With r²SCAN, we obtain for Cd8Se5Te3 (Pm) a lattice parameter a of 7.266 angstrom, a b-axis lattice constant of 4.453 angstrom and a lattice parameter c of 15.40 angstrom.

Calculations on Co2NiRb2S4 (Fmmm) with HSE06 yield a calculated width of the largest electronic gap close to EF of 1.980 eV, a calculated HOMO-LUMO gap of 1.980 eV and a maximum local spin moment of 1.057 μB.

With PBEsol, we obtain for indium on the germanium site (In_{Ge}) (site 2 of 2) in Ga2Ge3N8Zn3 (Cmm2) (1-in-6 replacement) a density of states N(E) averaged over approximately EF ± 0.4 eV of 0.147 states/eV per atom.

Calculations on Ba4ClFN4 (C2) with PET-MAD-S 1.6 (machine-learned potential) yield a S-wave velocity of the polycrystalline material of 2.091 km s⁻¹ and a Debye temperature derived from elastic moduli of 244.5 K.

Calculations on GeO6Ti2 (C2/c) with r²SCAN (remark: doubtful: it includes the strain energy of another functional's geometry) yield a ΔHf of -2.73 eV per atom.

With PBEsol, we obtain for a (110) slab of CoPt5 (P4/mmm) (7.7 Å thick) a density of states N(E) averaged over approximately EF ± 0.2 eV of 1.349 states/eV per atom, an electron spin polarization in an energy window around EF of -12.66 % and a maximum local spin moment of 2.080 μB.

With PBEsol, we obtain for a neutral O interstitial in tetragonal SrTiO3 (I4/mcm) (40-atom cell) a largest displacement magnitude among host-lattice atoms of 0.701 angstrom.

With HSE06, we obtain for AlCuHg2SeTe3 (Pc) (remark: doubtful: it includes the strain energy of another functional's geometry) a CuHg2AlTe4–CuHg2AlSe4 mixing energy (Pmn21 endmembers as reference) of 11.90 meV atom⁻¹.

With PBEsol, we obtain for the (110) surface of Co2C (Pnnm) (6.1 Å film) an average nearest-neighbour interatomic distance of 1.854 angstrom, a slab thickness between the outermost nuclei of 5.143 angstrom and a min. internuclear distance of 1.821 angstrom.

With PBEsol, we obtain for a (100) slab of EuGe3Pt (I4mm) (4.4 Å thick) a surface energy of 0.94 J m⁻².

Calculations on the neutral silicon vacancy (V_{Si}) in orthorhombic NiSiTi (Pnma) (relative to the pure elements, supercell of 24 atoms) with r²SCAN yield an E_f of 3.83 eV.

Calculations on Au2GeO3 (Cc) with r²SCAN yield a strong-absorption edge at α = 10 × 10⁴ cm⁻¹ of 2.919 eV, a reflectance R at λ = 589 nm of 19.34 %, an index of refraction n for 589 nm light of 2.561, an optical constant k at λ = 589 nm of 0.141, an index of refraction n for 193 nm light of 1.898 and an optical constant k at λ = 193 nm of 1.183.

Calculations on Al5P2Sb3 (R3m) with PET-OMat-S+D3(BJ) (machine-learned potential) yield a ΔHf of -0.19 eV per atom.

Calculations on a neutral Pd vacancy in Y7Pd2Se2 (Imm2) (33-atom cell, from the pure elements) with r²SCAN yield an E_f of 2.75 eV.

Calculations on CaSi4Sr (P-3m1) with r²SCAN yield a lattice parameter a of 3.927 angstrom, a lattice parameter c of 10.09 angstrom, a ρ_calc of 2.958 g/cm^3, an average nearest-neighbour interatomic distance of 2.639 angstrom and a min. internuclear distance of 2.407 angstrom.

Calculations on CaIrLaSr2 (P4/mmm) with HSE06 yield a density of states N(E) averaged over approximately EF ± 0.4 eV of 0.618 states/eV per atom.

With PET-OMat-S (machine-learned potential), we obtain for FeTa6V (I4/mmm) a ΔHf of -0.03 eV per atom.

Calculations on a (100) slab of SSe2Zn3 (I-4m2) (5.9 Å thick) with r2SCAN+D4 (remark: doubtful: it includes the strain energy of another functional's geometry) yield a surface energy of 0.59 J m⁻².

With r²SCAN, we obtain for IrPdSi2 (P21/m) a Debye temperature derived from elastic moduli of 408.1 K.

Calculations on Ni5Pt4 (C2/m) with PBEsol+DMFT yield a max. long-lived d moment (PM state) of 0.384 μB, an instantaneous d-shell moment (maximum over sites) of 1.063 μB and a m*/m_band of 1.764.

Calculations on CrMn2TiZr2 (Cmcm) with PET-OMat-S (machine-learned potential) (remark: doubtful: the cell and its end members may not have kept one structure) yield a Zr2CrMn3–Zr2CrTi3 mixing energy (P63/mmc endmembers as reference) of -40.76 meV atom⁻¹.

With r²SCAN, we obtain for the (11-20) surface of SrPdNiZn (R3m) (8.5 Å film) a density of states N(E) averaged over approximately EF ± 0.2 eV of 0.455 states/eV per atom.

With MS1, we obtain for gold on the selenium site (Au_{Se}) (4-fold site) in Bi2O10Se3 (C2/c) (1-in-6 replacement) a calculated width of the largest electronic gap close to EF of 1.974 eV and a calculated HOMO-LUMO gap of 0.215 eV.

Calculations on a (11-20) slab of CF2Y2 (P-3m1) (9.1 Å thick) with HSE03+SOC yield an electron affinity of 1.74 eV.